Simulation summary

Crystal; Case; Theory; Remark; Stable charge state q at E_F = E_V (GaN) [e]; Stable charge state at the CBM of GaN [e]
near-interface V_Ga, fully strained (pseudomorphic) Al0.25Ga0.75N on GaN(0001); 1.0 Å inside GaN from its Ga-polar (0001) interface with Al0.25Ga0.75N (interface 1), bonded to 4 N; HISS; "one site in one model; shallow levels aren't counted; the defect moves or rebonds away from this site; a broken-symmetry spin state"; 3; -3
an N vacancy with added 2 H near the interface of Al2SiO5 on GaN(0001); 1.5 Å into the GaN from interface 1, the Ga face, (0001), of GaN against Al2SiO5; HSE; "one site in one model; shallow levels aren't counted; the passivant doesn't stay bonded at the defect; the defect moves or rebonds away from this site; includes a wider rearrangement of the stack; its depth differs with its charge"; 5; -1
H-decorated V_N near the interface between Si3N4 and the polar GaN surfaces; GaN(0001)/a-Si3N4, Ga face, interface 1, distance 5.1 Å into a-Si3N4; HISS; "one site in one model; shallow levels aren't counted; the passivant doesn't stay bonded at the defect; includes a wider rearrangement of the stack; its rebonding leaves an atom further out short of a bond; its depth differs with its charge"; 2; 0.00
Ga vacancy near the SiO2/GaN(1-100) interface; 4.3 Å from interface 2 on the GaN side, site with 4 N neighbors; HISS; "one site in one model; shallow levels aren't counted; the defect moves or rebonds away from this site"; 4; -3
Ga vacancy near the Al2O3/GaN(0001) interface; Al2O3/GaN interface 1, gallium-polar (0001) orientation of the GaN, 3.4 Å into the GaN; r²SCAN; "one site in one model; shallow levels aren't counted; the defect moves or rebonds away from this site; includes a wider rearrangement of the stack"; 3; -3
interstitial H near the HfO2/GaN(0001) interface; 5.1 Å from interface 2 toward the GaN bulk, N-polar GaN(000-1) in contact with HfO2, +1 charge state bonded to 1 N, -1 charge state bonded to 3 Ga; HSE; "one site in one model; shallow levels aren't counted"; 1; -1
near-interface V_Ga, fully strained (pseudomorphic) Al0.5Ga0.5N on GaN(0001); 3.5 Å deep in Al0.5Ga0.5N, from interface 2 (N-polar (000-1) GaN against Al0.5Ga0.5N), 4-fold N coordinated; r²SCAN; "one site in one model; shallow levels aren't counted"; 0.00; -3